First-principles data

Q: What does MACE-MPA-0 (machine-learned potential) give for Ti3Cu4Ga2 [P-62m]?
A: The shear modulus (VRH average) is 53.03 GPa, the Young's modulus E in the Hill approximation is 140.1 GPa, the second-order elastic constant C11 is 191.7 GPa, the second-order elastic constant C12 is 95.50 GPa, the second-order elastic constant C13 is 105.4 GPa and the second-order elastic constant C33 is 176.4 GPa.

Task: estimate the PET-OMAD-S (machine-learned potential) result for CsKS [P4/nmm].
Answer: shear modulus (VRH average) 7.27 GPa, Young's modulus E in the Hill approximation 19.20 GPa, second-order elastic constant C11 29.49 GPa, second-order elastic constant C12 6.61 GPa, second-order elastic constant C13 14.97 GPa and second-order elastic constant C33 30.48 GPa

Task: estimate the PET-OMAD-S (machine-learned potential) result for TiGe3C4 [P3m1].
Answer: shear modulus (VRH average) 92.94 GPa, Young's modulus E in the Hill approximation 236.2 GPa, second-order elastic constant C11 336.1 GPa, second-order elastic constant C12 100.7 GPa, second-order elastic constant C13 78.77 GPa and second-order elastic constant C33 355.2 GPa

Task: estimate the DFT-PBEsol result for Ag2GaAlO4 [Pnnm].
Answer: shear modulus (VRH average) 56.35 GPa, Young's modulus E in the Hill approximation 151.6 GPa, VRH Poisson's ratio 0.345, longitudinal acoustic velocity (polycrystalline average) 5.907 km s⁻¹ and vt (polycrystal) 2.872 km s⁻¹

Q: What does MACE-MPA-0 (machine-learned potential) give for LaIn2AuO6 [P-1]?
A: The shear modulus (VRH average) is 46.69 GPa, the Young's modulus E in the Hill approximation is 123.5 GPa, the VRH Poisson's ratio is 0.323, the longitudinal acoustic velocity (polycrystalline average) is 4.827 km s⁻¹, the vt (polycrystal) is 2.469 km s⁻¹ and the Debye characteristic temperature from elastic data is 338.9 K.

Task: estimate the DFT-PBEsol result for BaSrBi2O2Te3 [Cm].
Answer: shear modulus (VRH average) 18.81 GPa, Young's modulus E in the Hill approximation 47.48 GPa, VRH Poisson's ratio 0.262, longitudinal acoustic velocity (polycrystalline average) 2.920 km s⁻¹ and vt (polycrystal) 1.657 km s⁻¹

Experiment gives SiO2 (amorphous) at ambient pressure a Young's modulus of 73 GPa (bulk) and a Poisson's ratio of 0.17. Experiment gives SiO2 (amorphous, fused silica) at ambient pressure a shear modulus of 31.2 GPa (listed as c44 of the isotropic solid).
Task: estimate the DFT-PBEsol result for SiO2 [C2221] (at p = 6 GPa).
Answer: shear modulus (VRH average) 21.63 GPa, Young's modulus E in the Hill approximation 56.40 GPa and VRH Poisson's ratio 0.304

Task: estimate the PET-OMat-S (machine-learned potential) result for Nb2WMoC4 [P3m1].
Answer: shear modulus (VRH average) 166.6 GPa, Young's modulus E in the Hill approximation 423.9 GPa, second-order elastic constant C11 532.3 GPa, second-order elastic constant C12 190.9 GPa, second-order elastic constant C13 161.5 GPa and second-order elastic constant C33 719.6 GPa

Q: What does DFT-PBEsol give for In4PBiSb2 [Amm2]?
A: The shear modulus (VRH average) is 19.20 GPa, the Young's modulus E in the Hill approximation is 50.28 GPa, the VRH Poisson's ratio is 0.310, the longitudinal acoustic velocity (polycrystalline average) is 3.423 km s⁻¹, the vt (polycrystal) is 1.797 km s⁻¹ and the Debye characteristic temperature from elastic data is 186.7 K.

Q: What does MACE-MPA-0 (machine-learned potential) give for Pt5Li [C2/m]?
A: The shear modulus (VRH average) is 68.93 GPa, the Young's modulus E in the Hill approximation is 184.8 GPa, the VRH Poisson's ratio is 0.340, the longitudinal acoustic velocity (polycrystalline average) is 3.971 km s⁻¹, the vt (polycrystal) is 1.953 km s⁻¹ and the Debye characteristic temperature from elastic data is 264.5 K.

Q: What does DFT-PBEsol give for Zr3InN [Pm-3m]?
A: The shear modulus (VRH average) is 11.52 GPa, the Young's modulus E in the Hill approximation is 33.70 GPa, the second-order elastic constant C11 is 155.1 GPa, the second-order elastic constant C12 is 148.2 GPa, the second-order elastic constant C44 is 24.25 GPa and the VRH Poisson's ratio is 0.463.

Q: What does MACE-MPA-0 (machine-learned potential) give for In2Al2PSb3 [R3m]?
A: The shear modulus (VRH average) is 20.99 GPa, the Young's modulus E in the Hill approximation is 55.08 GPa, the second-order elastic constant C11 is 82.06 GPa, the second-order elastic constant C12 is 34.57 GPa, the second-order elastic constant C13 is 29.85 GPa and the second-order elastic constant C33 is 86.81 GPa.

Task: estimate the SevenNet-l3i5 (machine-learned potential) result for Hf2TaTi3N6 [R32].
Answer: shear modulus (VRH average) 129.0 GPa, Young's modulus E in the Hill approximation 338.5 GPa, second-order elastic constant C11 498.9 GPa, second-order elastic constant C12 211.1 GPa, second-order elastic constant C13 187.7 GPa and second-order elastic constant C33 532.5 GPa

Task: estimate the DFT-PBEsol result for LiIrSe2 [P-3m1].
Answer: shear modulus (VRH average) 40.85 GPa, Young's modulus E in the Hill approximation 102.0 GPa, second-order elastic constant C11 174.2 GPa, second-order elastic constant C12 58.63 GPa and second-order elastic constant C13 36.99 GPa

Task: estimate the PET-OMAD-S (machine-learned potential) result for NaAg3Br3I [P4/mmm].
Answer: shear modulus (VRH average) 10.92 GPa, Young's modulus E in the Hill approximation 30.03 GPa, largest normal-mode wavenumber at the simulation cell's Brillouin-zone center 210.4 cm⁻¹, VRH Poisson's ratio 0.376, longitudinal acoustic velocity (polycrystalline average) 3.018 km s⁻¹ and vt (polycrystal) 1.347 km s⁻¹

Task: estimate the PET-MAD-S 1.6+D3(BJ) (machine-learned potential) result for CsRbKBi [F-43m].
Answer: shear modulus (VRH average) 8.25 GPa, Young's modulus E in the Hill approximation 20.57 GPa, second-order elastic constant C11 19.61 GPa, second-order elastic constant C12 10.55 GPa, second-order elastic constant C44 12.30 GPa and VRH Poisson's ratio 0.247

Task: estimate the EAM (force field) result for Mg3Pd6AgAu2 [C2/m].
Answer: shear modulus (VRH average) 30.62 GPa, Young's modulus E in the Hill approximation 84.85 GPa, largest normal-mode wavenumber at the simulation cell's Brillouin-zone center 332.5 cm⁻¹, VRH Poisson's ratio 0.385, longitudinal acoustic velocity (polycrystalline average) 4.029 km s⁻¹ and vt (polycrystal) 1.740 km s⁻¹

Task: estimate the DFT-PBEsol result for RbAg5 [P6/mmm].
Answer: shear modulus (VRH average) 27.49 GPa, Young's modulus E in the Hill approximation 71.98 GPa, second-order elastic constant C11 87.02 GPa, second-order elastic constant C12 36.61 GPa, second-order elastic constant C13 52.84 GPa and second-order elastic constant C33 126.6 GPa

Task: estimate the MACE-MPA-0 (machine-learned potential) result for V3GaO6 [R3].
Answer: shear modulus (VRH average) 61.15 GPa, Young's modulus E in the Hill approximation 166.0 GPa, second-order elastic constant C11 308.9 GPa, second-order elastic constant C12 185.9 GPa, second-order elastic constant C13 138.2 GPa and second-order elastic constant C33 234.2 GPa

Q: What does DFT-PBEsol give for NaAgCdS2 [P3m1]?
A: The shear modulus (VRH average) is 14.71 GPa, the Young's modulus E in the Hill approximation is 39.08 GPa, the second-order elastic constant C11 is 79.12 GPa, the second-order elastic constant C12 is 41.57 GPa, the second-order elastic constant C13 is 18.38 GPa and the second-order elastic constant C33 is 47.55 GPa.

Q: What does SevenNet-l3i5 (machine-learned potential) give for SrZrGe2O7 [C2]?
A: The shear modulus (VRH average) is 44.82 GPa, the Young's modulus E in the Hill approximation is 118.5 GPa, the VRH Poisson's ratio is 0.322, the longitudinal acoustic velocity (polycrystalline average) is 6.124 km s⁻¹, the vt (polycrystal) is 3.138 km s⁻¹ and the Debye characteristic temperature from elastic data is 429.5 K.

Task: estimate the PET-OMAD-S (machine-learned potential) result for Cd5SSe2Te2 [R3m].
Answer: shear modulus (VRH average) 26.29 GPa, Young's modulus E in the Hill approximation 69.12 GPa, second-order elastic constant C11 92.95 GPa, second-order elastic constant C12 42.97 GPa, second-order elastic constant C13 48.53 GPa and second-order elastic constant C33 93.19 GPa

Task: estimate the DFT-PBEsol result for LiGeNO [R3m].
Answer: shear modulus (VRH average) 61.02 GPa, Young's modulus E in the Hill approximation 153.4 GPa, second-order elastic constant C11 282.4 GPa, second-order elastic constant C12 84.20 GPa and second-order elastic constant C13 31.80 GPa

Task: estimate the PET-OMAD-S (machine-learned potential) result for CdHg4S5 [I-4].
Answer: shear modulus (VRH average) 14.69 GPa, Young's modulus E in the Hill approximation 40.69 GPa, second-order elastic constant C11 74.54 GPa, second-order elastic constant C12 48.43 GPa, second-order elastic constant C13 54.06 GPa and second-order elastic constant C33 68.82 GPa